Calculated properties

- Si(111) with one H bonded to every outermost Si atom, etch step (*Si)GeCl3 + Cl(g) → *Si• + GeCl4(g) (Cl• breaking the last Ge-Si back bond, from the Ge side), 1.15 nm² cell: rev-vdW-DF2//r²SCAN+rVV10 (remark: r2SCAN+rVV10 missed its lab check on barriers; its electronic state is in doubt; semilocal DFT tends to lower or remove radicals' barriers; the saddle covers only a later part of the step; the saddle covers only part of the step) transition-state energy relative to the adsorbed products 0.37 eV
- hydroxylated α-cristobalite SiO₂(101) with 4.9 single silanols per nm², reaction O-Hf(C5H5)(NMe2)2* + H2 → O-HfH(C5H5)(NMe2)* + HNMe2 (co-reactant's ligand exchange; following O-H* + HfCp(NMe2)3 → O-Hf(C5H5)(NMe2)2* + HNMe2; the grafted Hf is bonded to one O of the surface), 1.63 nm² cell: HSE06-D3(BJ)//r²SCAN+rVV10 (remark: r2SCAN+rVV10 missed its lab check on barriers; a lower path may exist; other bonds change too) energy barrier of the reverse surface reaction, from adsorbed products 0.99 eV, overall barrier height, largest energy difference between any state and a later, higher one, counting desorption 1.03 eV
- fluorinated α-Al2O3(0001), with 5.1 terminal F and 5.1 bridging F per nm², etch step *AlF2 + HF(g) → *AlF2-F + H (on 1 O) (HF splitting its H-F bond), 1.37 nm² cell: RPBE//r²SCAN+rVV10 (remark: not checked against measurements; a higher saddle may lie on the way; other bonds change too; the product isn't quite the equation's) backward barrier 0.25 eV
- near-interface oxygen vacancy in a-HfO₂/a-In₂O₃, 2.6 Å into the amorphous In2O3 from interface 2, total charge 0, reaction: the O vacancy + H2 → 2 H on its cations: HSE (remark: one path at one site in one model; may include a change elsewhere in the stack; not checked against measurements) backward barrier 1.26 eV
- a Si dangling bond (backed by two O and one Si) near the interface of SiO2 on Si(110), 1.4 Å into the amorphous SiO2 from interface 1, total charge 0, reaction: Si-H + H2O → Si-OH + H2: r²SCAN+rVV10 (remark: one path at one site in one model; the products have a lower arrangement; not checked against measurements) backward barrier 1.74 eV, reaction energy (negative = exothermic) -0.09 eV
- a Si dangling bond (backed by three C) near the interface of SiO2 on 4H-SiC(1-100), 0.2 Å into the 4H-SiC from interface 1, total charge 0, reaction: Si• + H2 → Si-H + H: r²SCAN+rVV10 (remark: one path at one site in one model; the end was held apart, and is no minimum; a doubtful saddle; no saddle lies above both ends; the same calculation in HSE06 missed its lab check) backward barrier 0.00 eV
- O vacancy close to the Si(001)/HfSiO₄ interface, 0.4 Å into the amorphous HfSiO4 from interface 1, the upper (001) face of Si against HfSiO4, total charge +1, reaction: H in the O vacancy → the vacancy + H on a nearby anion: HISS (remark: one path at one site in one model; the products have a lower arrangement; not checked against measurements) backward barrier 0.46 eV, reaction energy (negative = exothermic) 1.62 eV
- β-Si₃N₄(0001) surface with 6.0 NH₂ groups and 6.0 NH groups per nm², etch step (*N)SnF3 + HCl(g) → *NH + SnClF3(g) (HCl breaking the last Sn-N back bond; once the site has reacted with 2 HF; Sn in place of the reacting Si atom; the site also has a dative bond to *NH; the site also has a dative bond to *NH2), 1.50 nm² cell: RPBE//r²SCAN+rVV10 (remark: r2SCAN+rVV10 missed its lab check on barriers; a higher saddle may lie on the way; the saddle covers only a later part of the step; the saddle covers only part of the step) backward activation energy E_a,b (adsorbed products as reference) 1.92 eV
- otherwise H-passivated Si(001)-(2 × 1) surface, reaction SnH3* + H* → SnH2* + H2(g) (elimination from an adsorbed fragment; the group's H leaves with the other site's H) at the two atoms of one dimer (Ge-SnH3 and Ge-H), 2.36 nm² cell: rev-vdW-DF2//r²SCAN+rVV10 (remark: not checked against measurements; the path's product lies well above the lowest) reverse energy barrier from the product state before desorption 0.08 eV, largest energy rise from any state to any later state along the reaction coordinate, including product desorption 1.41 eV
- an O vacancy near the interface of amorphous SiO2 on amorphous InGaZnO4, 6.4 Å into the amorphous InGaZnO4 from interface 1, total charge +2, reaction: H in the O vacancy + H on a nearby anion → the vacancy + H2: HSE (remark: one path at one site in one model; not checked against measurements) backward barrier 0.41 eV
- Si dangling bond backed by two Si and one Ge near the interface of the HfO₂/SiO₂ stack on Si₀.₇₅Ge₀.₂₅(001) strained to Si, 0.4 Å into the Si0.75Ge0.25 from interface 1, the upper (001) face of Si0.75Ge0.25 against SiO2, total charge +1, reaction: Si-H + H on an anion → bare Si + H2: r²SCAN (remark: one path at one site in one model; the same calculation in HSE06 missed its lab check) backward barrier 0.95 eV